Simulation summary

We ran PBE on β-quartz germania (P6$_{2}$22) (remark: doubtful) and found that its average nearest-neighbor distance ⟨d$_{NN}$⟩ is 1.766 Å and its average Ge-site bond length (4 nearest neighbors) is 1.766 Å.